crystal  symmetry  system  theory  remark  result
InBiO2  P63/mmc  (10-10) surface, 11.6 Å film  DFT-PBEsol  doubtful  density of states N(E) averaged over approximately E<sub>F</sub> ± 0.2 eV 0.132 states/eV per atom
Sr3P2  P-3m1  -  DFT-PBEsol  -  theoretical lowest direct bandgap 1.110 eV
monoclinic ReTl<sub>2</sub>Cl<sub>2</sub>Br<sub>4</sub>  C2/m  (110) surface plane, film 17.2 angstroms in thickness  DFT-r2SCAN  not the ground state  net magnetization 0.33 Bohr magnetons per atom
Au4Cu  I4/m  -  DFT-r2SCAN  -  density of states N(E) averaged over approximately E<sub>F</sub> ± 0.2 eV 0.265 states/eV per atom
tetragonal Hg<sub>2</sub>ZnSnS<sub>4</sub>  P-42m  -  DFT-HSE06  doubtful: the cell and its end members may not have kept one structure  ΔH<sub>mix</sub> relative to SnHg<sub>3</sub>S<sub>4</sub> (P-43m) and SnZn<sub>3</sub>S<sub>4</sub> (P-43m) -3.335 meV per atom
tetragonal NiPdPtFe  I-4m2  -  BEEF-vdW  doubtful: it includes the strain energy of another functional's geometry  formation enthalpy -0.10 eV atom⁻¹
tetragonal Ga<sub>3</sub>Rh  P4<sub>2</sub>/mnm  -  DFT-HSE06  -  theoretical electronic band gap 0.00 eV
Ca3IrO6  R-3  -  DFT-PBEsol  -  formation enthalpy -2.18 eV atom⁻¹
monoclinic NiRhSi<sub>4</sub>  C2/m  -  DFT-r2SCAN  -  volume 14.0 A^3/atom
trigonal Hf<sub>2</sub>ScN<sub>3</sub>  P-3m1  -  PET-OMAD-S (machine-learned potential)  -  volume 11.3 A^3/atom
SrGeV2O8  C2/m  -  DFT-HSE06  -  theoretical electronic band gap 4.68 eV
orthorhombic FeZr<sub>3</sub>N  Cmcm  (110) surface plane, film 9.3 angstroms in thickness  DFT-PBEsol  -  electron work function 3.10 eV
trigonal AuPdSb<sub>2</sub>  P-3m1  (10-10) surface plane, film 3.7 angstroms in thickness  DFT-PBEsol  -  γ<sub>surf</sub> 0.52 J/m2
Ca4Cu2SO5  C2/m  -  DFT-r2SCAN  -  volumetric mass density 3.674 g/cm3; mean nearest-neighbor separation 2.077 Å; unit-cell edge length a 6.379 Å; cell length b 11.76 Å; c-axis lattice parameter 4.863 Å; conventional-cell β 98.12 degrees
PdSnSe4  C2/m  N substituting for Se (next to 2 Pd and 1 Sn), 1 in 24  vdW-DF-cx  doubtful: it includes the strain energy of another functional's geometry  substitution energy E<sub>sub</sub> 2.92 eV
cubic AlNiPdTi  F-43m  neutral Ni vacancy defect, 32-atom supercell, elemental reference states  PET-OMat-S (machine-learned potential)  -  energy of formation 1.23 eV
monoclinic W<sub>2</sub>BaO<sub>6</sub>  C2/m  -  rev-vdW-DF2  -  theoretical gap between the highest occupied and lowest unoccupied levels 1.295 eV
melanothallite (Cu<sub>2</sub>OCl<sub>2</sub>)  -  S-for-Cl substitution, with 12.5% sulfur  vdW-DF3-opt1  -  density of states N(E) averaged over approximately E<sub>F</sub> ± 0.4 eV 0.614 states/eV per atom
orthorhombic Al<sub>5</sub>AuIrLa  Imm2  neutral Au vacancy defect, 32-atom supercell, elemental reference states  DFT-r2SCAN  -  energy of formation 2.20 eV
orthorhombic Mn<sub>2</sub>La<sub>3</sub>N<sub>5</sub>  Immm  (100) surface plane, film 7.2 angstroms in thickness  HISS  not the ground state  net magnetization 0.66 Bohr magnetons per atom
rhombohedral MoSc<sub>3</sub>O<sub>6</sub>  R-3  -  DFT-HSE06  -  unit-cell edge length a 8.889 Å; c-axis lattice parameter 10.46 Å
rhombohedral Nb<sub>3</sub>Ta<sub>2</sub>TiC<sub>3</sub>  R3  Zr-for-Ti substitution, on 1 of 4 sublattice sites  HSEsol  -  density of states N(E) averaged over approximately E<sub>F</sub> ± 0.4 eV 0.397 states/eV per atom
tetragonal NiPd<sub>2</sub>  I4/mmm  (100) surface plane, film 6.8 angstroms in thickness  DFT-r2SCAN  -  γ<sub>surf</sub> 1.88 J/m2
orthorhombic ordered BaSe<sub>0.2</sub>S<sub>0.6</sub>Te<sub>0.2</sub>  Imm2  -  DFT-PBEsol  -  ΔH<sub>mix</sub> relative to Ba<sub>5</sub>Se<sub>4</sub>Te (Immm) and Ba<sub>5</sub>S<sub>4</sub>Te (Immm) 5.888 meV per atom; reciprocal of the direction-averaged inverse hole effective mass 0.542 m_e
trigonal CuAgSr<sub>6</sub>  P-31c  Pt-for-Ag substitution, on 1 of 4 sublattice sites  DFT-r2SCAN  -  substitution energy E<sub>sub</sub> -1.87 eV
WTaS<sub>3</sub>Se  -  Cl-for-S substitution (site 1 of 3) in a sheet, on 1 of 18 sublattice sites  r2SCAN+SOC  doubtful: it includes the strain energy of another functional's geometry  substitution energy E<sub>sub</sub> -0.20 eV
HfCu2  P6/mmm  -  optB86b-vdW  -  density of states N(E) averaged over approximately E<sub>F</sub> ± 0.2 eV 0.477 states/eV per atom; ⟨v<sub>F</sub>⟩ 4.534 10⁵ m/s
Sn<sub>3</sub>IrLa  -  slab model of the (100) surface, approximately 10 Å thick, indexed in the ordered unit cell, with Al on the outermost Sn sites  BLYP  -  theoretical electronic band gap 0.00 eV
orthorhombic CoLaSr  Cmcm  -  MACE-MPA-0 (machine-learned potential)  doubtful: it relaxed to a cell whose proportions differ from the given one's by over 8%  volume 33.4 A^3/atom
AgHf  -  slab model of the (001) surface, with a thickness of about 13 Å  DFT-r2SCAN  -  density of states N(E) averaged over approximately E<sub>F</sub> ± 0.2 eV 0.857 states/eV per atom
tetragonal PtRhMo<sub>2</sub>  P4/mmm  -  DFT-r2SCAN  -  density of states N(E) averaged over approximately E<sub>F</sub> ± 0.4 eV 0.685 states/eV per atom
monoclinic ordered AgBr<sub>0.5</sub>Cl<sub>1.5</sub>  Pm  atomically thin sheet, 5L  r2SCAN+D4  -  theoretical electronic band gap 0.00 eV